First-principles data

1. SrNi2Ge2 in I4/mmm, r2SCAN structure: r2SCAN meta-GGA ρ₀λ product along a (constant mean free path approximation) 9.17 ×10⁻¹⁶ Ω m², resistivity–mean free path product for transport along c, constant-λ approximation 15.0 ×10⁻¹⁶ Ω m², resistivity-mean free path product ρλ in the constant-λ approximation (from the orientationally averaged conductivity) 10.5 ×10⁻¹⁶ Ω m²